First-principles data

Crystal  Space group  System  Functional  Remark  Result
lithium chloride  P6$_3$/mmc  (11$\bar{2}$0) facet, 10.6 Å thick layer  HSE12s  -  electron affinity 1.5 eV
PdHf$_7$N$_8$  Cm  closely spaced impurity pair  HSE06  doubtful: it includes the strain energy of another functional's geometry  interaction energy of the pair (negative for attraction) -0.541 eV